First-principles data

Calculations on the neutral Zr vacancy (VZr) (next to 1 C and 5 N) in Zr₃CN₂ [No. 139] (30-atom cell) with r²SCAN yield a mean density of states in a window of roughly ±0.4 eV centred on EF of 0.216 states/eV per atom.
With PBEsol, we obtain for Ta₃NbC₃ [No. 160] a mean density of states in a window of roughly ±0.4 eV centred on EF of 0.331 states/eV per atom.